{"compound": "As2 Ga3 P1", "space_group": "No. 156", "system": "neutral As-site vacancy (site 1 of 2), 24-atom cell, from the pure elements", "method": "PBE", "formation energy [eV]": 2.88}
{"compound": "cobalt aluminide", "space_group": "No. 198", "system": "neutral Co on the Al site, 32-atom cell, Al-rich", "method": "r²SCAN", "remark": "doubtful: it includes the strain energy of another functional's geometry", "formation energy [eV]": 1.39}
{"compound": "MgZn3F8", "space_group": "Immm", "system": "neutral Zn vacancy (site 1 of 2), 36-atom cell, from the pure elements", "method": "PBEsol", "formation energy [eV]": 7.95}
{"compound": "Ru1 Se1 Te1", "space_group": "No. 31", "system": "neutral Se on the Ru site, 24-atom cell, from the pure elements", "method": "PBEsol", "remark": "doubtful: it includes the strain energy of another functional's geometry", "formation energy [eV]": 2.78}
{"compound": "Al1 As1 Ga1 N1", "space_group": "No. 156", "system": "neutral Ga-site vacancy, 36-atom cell, from the pure elements", "method": "PET-MAD-S 1.6 (machine-learned potential)", "formation energy [eV]": 1.84}
{"compound": "ordered W₀.₅Mo₀.₅Se₂", "space_group": "No. 187", "system": "neutral Mo on the Se site (next to 3 W), 24-atom cell, from the pure elements", "method": "rVV10", "formation energy [eV]": 4.72}
{"compound": "Mo3 S4 Se4 Ti1", "space_group": "No. 25", "system": "neutral Mo on the Se site (next to 2 Mo and 1 Ti), 24-atom cell, from the pure elements", "method": "r²SCAN+rVV10", "formation energy [eV]": 3.32}
{"compound": "ordered Si₀.₅Ge₀.₅", "space_group": "No. 156", "system": "neutral Ge on the Si site (site 2 of 4), 32-atom cell, Ge-rich", "method": "PET-OMat-S (machine-learned potential)", "formation energy [eV]": 0.05}
{"compound": "Hf2TiCN2", "space_group": "P3m1", "system": "neutral Ti vacancy, 24-atom cell, from the pure elements", "method": "PBE", "remark": "doubtful: it includes the strain energy of another functional's geometry", "formation energy [eV]": 4.53}
{"compound": "ordered In₀.₂Ga₀.₈P", "space_group": "No. 8", "system": "neutral P-site vacancy (site 4 of 5), 30-atom cell, from the pure elements", "method": "PBE", "remark": "doubtful: it includes the strain energy of another functional's geometry", "formation energy [eV]": 2.88}
{"compound": "TiTaCN", "space_group": "R3m", "system": "neutral Ti vacancy, 28-atom cell, from the pure elements", "method": "PET-OMat-S (machine-learned potential)", "formation energy [eV]": 3.93}
{"compound": "stannite CCoTS", "system": "neutral Sn-site vacancy, 32-atom cell, from the pure elements", "method": "PBEsol", "formation energy [eV]": 2.08}
{"compound": "Ni3Zn2O8", "space_group": "P63mc", "system": "neutral Ni-on-Zn antisite (6-fold site), 26-atom cell, from the pure elements", "method": "PBE", "formation energy [eV]": 0.63}
{"compound": "ordered Mg₀.₅Zn₀.₅Te", "space_group": "No. 160", "system": "neutral Zn-site vacancy (site 1 of 2), 32-atom cell, from the pure elements", "method": "PBE+D3(BJ)", "remark": "doubtful: it includes the strain energy of another functional's geometry", "formation energy [eV]": 2.64}
{"compound": "ordered Sn₀.₅Ge₀.₅", "space_group": "No. 186", "system": "neutral Sn-site vacancy, 36-atom cell, Ge-rich", "method": "SevenNet-l3i5 (machine-learned potential)", "formation energy [eV]": 1.41}
{"compound": "NiAs-type nickel(II) telluride", "space_group": "No. 194", "system": "neutral Ni-site vacancy, 32-atom cell, Ni-rich", "method": "PBEsol", "formation energy [eV]": 0.09}
{"compound": "2H-MoS2", "space_group": "P63/mmc", "system": "neutral Mo vacancy, 24-atom cell, S-rich", "method": "vdW-DF-cx", "remark": "doubtful: it includes the strain energy of another functional's geometry", "formation energy [eV]": 3.49}
{"compound": "B4 Fe1 Ni3", "space_group": "No. 6", "system": "neutral O interstitial, 32-atom cell, from the pure elements", "method": "PBEsol", "formation energy [eV]": 2.22}
{"compound": "Se1 Te1 Zr1", "space_group": "No. 187", "system": "neutral Se-site vacancy, 24-atom cell, from the pure elements", "method": "SevenNet-0 (machine-learned potential)", "remark": "doubtful: it includes the strain energy of another functional's geometry", "formation energy [eV]": 2.16}
{"compound": "Cu7 In1 O4", "space_group": "No. 12", "system": "neutral Cu-site vacancy (site 4 of 4), 24-atom cell, from the pure elements", "method": "PET-MAD-S 1.6+D3(BJ) (machine-learned potential)", "formation energy [eV]": 0.27}
{"compound": "Mg2Ag3In3", "space_group": "P-6m2", "system": "neutral Mg vacancy (site 1 of 2), 24-atom cell, from the pure elements", "method": "PBE", "formation energy [eV]": 0.13}
{"compound": "Pt", "space_group": "Fm-3m", "system": "neutral H interstitial, 27-atom cell, from the pure elements", "method": "PET-MAD-S 1.6 (machine-learned potential)", "formation energy [eV]": 0.54}
{"compound": "CuPt-ordered Ga₀.₅Al₀.₅As", "system": "neutral As-site vacancy (next to 1 Al and 3 Ga), 64-atom cell, from the pure elements", "method": "MACE-MPA-0 (machine-learned potential)", "formation energy [eV]": 3.00}
{"compound": "Ge2 Pb1 Si1", "space_group": "No. 115", "system": "neutral Ge-site vacancy, 32-atom cell, from the pure elements", "method": "PET-MAD-S 1.6 (machine-learned potential)", "formation energy [eV]": 1.25}